| Compound | Space group | Case | Theory | Density of states within about 0.4 eV of the Fermi level [states/eV per atom] |
|---|---|---|---|---|
| tetragonal Rh-Pt-Sn compound Rh₂PtSn | P4/mmm | V_Pt×, 32-atom cell | MS-PBEl | 0.775 |
| orthorhombic La₂CuO₄ (lanthanum cuprate) | Cmce | Nb_Cu, 1 in 4 | r2SCAN meta-GGA | 0.013 |